Simulation summary

Crystal	Space group	Case	Functional	Result
InGaPSb	Pmm2	-	SG4	frequency of the lowest Γ-point optical mode (negative values denote imaginary frequencies) 27.18 1/cm
Cd₃Zn₃S₂Se₄	P3m1	[11̄00] axis strained uniaxially by +0.8%	PET-OMat-S (machine-learned potential)	frequency of the lowest Γ-point optical mode (negative values denote imaginary frequencies) 25.92 1/cm
MoNiAl₂	P4mm	-	PET-OMat-S (machine-learned potential)	frequency of the lowest Γ-point optical mode (negative values denote imaginary frequencies) 115.7 1/cm
Ca₂LaNbO₆	R3	-	PBEsol	frequency of the lowest Γ-point optical mode (negative values denote imaginary frequencies) 133.5 1/cm; average electronic part of the relative permittivity 4.541; static refractive index n(0) averaged over directions 2.131; Δn (n_e − n_o) -0.049
TiTaMoAl	F-43m	-	LDA	frequency of the lowest Γ-point optical mode (negative values denote imaginary frequencies) 158.9 1/cm
SrYAuSTe2	Cmcm	-	PBEsol	frequency of the lowest Γ-point optical mode (negative values denote imaginary frequencies) 25.79 1/cm
tantalum(V) oxide (Ta₂O₅)	Cmmm	(100) in-plane biaxial strain of +3.6%	PBEsol	frequency of the lowest Γ-point optical mode (negative values denote imaginary frequencies) -281.8 1/cm
NiCu2Pt	P4/mmm	-	EAM (force field)	frequency of the lowest Γ-point optical mode (negative values denote imaginary frequencies) 144.9 1/cm
YScInN₃	P3m1	(101̄0) in-plane biaxial strain of -2.25%	PBEsol	frequency of the lowest Γ-point optical mode (negative values denote imaginary frequencies) 108.1 1/cm; Tr(κ_L)/3 at 300 K 11.20 W/(m·K); in-plane (⊥ c) lattice thermal conductivity at 300 K 12.58 W/(m·K); κ_ph ∥ c at 300 K 8.421 W/(m·K); directionally averaged lattice thermal conductivity at 300 K without isotope scattering 11.20 W/(m·K)
Nb₂CuGe	P4/mmm	-	N12	frequency of the lowest Γ-point optical mode (negative values denote imaginary frequencies) 122.2 1/cm
Na2CdBr4	Cmmm	-	PBEsol	frequency of the lowest Γ-point optical mode (negative values denote imaginary frequencies) 46.68 1/cm; average electronic part of the relative permittivity 3.229; static refractive index n(0) averaged over directions 1.797
Rh4Ni	I4/m	-	MACE-MPA-0 (machine-learned potential)	frequency of the lowest Γ-point optical mode (negative values denote imaginary frequencies) 130.4 1/cm